Calculated properties

compound & system & theory & remark & result \\
\hline
aqueous-phase reaction of F⁻ with GeH(SiH$_{3}$)(OH)-H (SiGe cluster model) that breaks the Ge-H bond & associative attack at 1 molar etchant, with 3 more water molecules included explicitly & ωB97M-V/SMD//B3LYP-D4 & this method missed its lab check; the change with temperature is unreliable; rough, as its top isn't a saddle; ωB97M-V's barriers for Ge and SiGe are far above those from measured etch rates & Gibbs energy barrier at 80 °C (largest rise from the reactants or any minimum reached first) 159.7 kJ/mol; log10 of the Eyring rate per bond in s⁻¹ (80 °C, 1 mol/L of etchant) -10.7 \\
conversion of the ring species cyclo[CCCH(O)CHCH]* to cyclo[CCCCH(O)CH]* with release of H* onto Ru(10$\bar{1}$5) & - & optB88-vdW//rev-vdW-DF2 & not checked against measurements & reaction energy (each species adsorbed separately) 0.13 eV \\
Al(N(CH3)2)Cl2 adsorbed on Al-terminated θ-CuAl2(001) & - & RPBE//rev-vdW-DF2 & the same calculation in rev-vdW-DF2 missed its lab check on binding energies & harmonic free energy of adsorption at 10 Pa (200 °C) 0.25 eV; harmonic free energy of adsorption at 10 Pa (300 °C) 0.53 eV; harmonic free energy of adsorption at 10 Pa (400 °C) 0.81 eV \\
amorphous InGaZnO$_{4}$ cooled from the melt at 270 K/ps & O atom (bonded to 2 In and 1 Ga; 2.99 Å from the defect) at interstitial H (charge -1; as H on metal; nearest metals In at 1.9 Å, In at 1.9 Å, Zn at 2.9 Å, Ga at 3.1 Å and Zn at 3.7 Å) & r2SCAN & not checked against measurements; a learned potential made the glass; usually not the lowest form at this charge; without the cell's charged background, about 0.2 eV higher per unit of positive charge; with the core hole its sign may differ & initial-state O 1s binding-energy shift (relative to its element's mean in the defect-free film) 0.04 eV; initial-state O 1s binding-energy shift (relative to the same atom without the defect) -0.17 eV \\